DFT results

With r2SCAN+rVV10, we obtain for monoclinic CsTl2PaI8 (P2/m, no. 10) a distance between the nearest protactinium and iodine atoms of 2.92 angstrom, a distance between the nearest thallium and iodine atoms of 3.26 angstrom and a distance between the nearest cesium and iodine atoms of 3.89 angstrom.
With DFT (r2SCAN), we obtain for tetragonal Nb2CrMn5B2 (P4/mbm, no. 127) an absolute value of the nuclear quadrupole coupling constant of chromium of 0.641 MHz, a max. NQR freq. (Cr) of 0.321 MHz, a V_zz(B) of -0.39 ×10²¹ V/m², an EFG asymmetry parameter η at the B site of 0.10, an absolute value of the nuclear quadrupole coupling constant of boron of 0.386 MHz and a max. NQR freq. (B) of 0.193 MHz.
With r2SCAN+rVV10, we obtain for monoclinic CsUO3Br (P2_1/m, no. 11) a V_zz(Cs) of -6.25 ×10²¹ V/m², an EFG asymmetry parameter η at the Cs site of 0.16, an absolute value of the nuclear quadrupole coupling constant of cesium of 0.518 MHz, a max. NQR freq. (Cs) of 0.111 MHz, a V_zz(U) of 59.9 ×10²¹ V/m² and an EFG asymmetry parameter η at the U site of 0.84.
Calculations on tetragonal Rb2RaU2O7 (I4/mmm, no. 139) with r2SCAN+U yield a formation enthalpy of -3.14 eV/atom.
Calculations on hexagonal CoIr3 (P6_3/mmc, no. 194) with DFT (r2SCAN) yield an imaginary part of the interband dielectric function at 3 eV of 22 and an imaginary part of the interband dielectric function at 5 eV of 8.0.
With DFT (r2SCAN), we obtain for tetragonal ZrTcSb (I4/mmm, no. 139) a worst-axis ρ_0λ of 33.7 ×10⁻¹⁶ Ω m².
With DFT (r2SCAN), we obtain for rhombohedral HfCu4ZnAl2 (R-3m, no. 166) a σ_abs/V for a small spherical nanoparticle in water at λ = 400–700 nm of 15 μm²/μm³ and a σ_abs/V for a small spherical nanoparticle in water at λ = 700–1350 nm of 5.6 μm²/μm³.
With DFT (r2SCAN), we obtain for Y6Cu2Al (Immm) a minimum Cu–Cu interatomic distance of 2.41 angstrom, a distance between the nearest yttrium and copper atoms of 2.77 angstrom and a distance between the nearest yttrium and aluminum atoms of 3.07 angstrom.